Computed values

At the r²SCAN+rVV10//rev-vdW-DF2 level, the MoF₆(a) + H(a) → MoF₅(a) + HF(a) reaction on the Si-terminated (10-11) slab of hexagonal MoSi₂ (remark: this method puts whole depositions too far uphill; the surface itself rearranges) shows an energy of reaction with all species adsorbed separately of 0.70 eV.